Simulation summary

rev-vdW-DF2 run on reaction Ir(Me-amd)(CO)2* + O* → Ir(CO)2* + CH3NC(CH3)(O)NCH3* on Ir(111) precovered with 7.4 O per nm², 1.61 nm² cell, Me-amd: N,N'-dimethylacetamidinate (remark: this method missed its lab check on clean surfaces' barriers; the barrier may be too high, as the path starts above the reactants' lowest state; a lower path may have been missed; only an estimate, as no saddle converged) finished: activation energy relative to the separately adsorbed reactants = 2.22 eV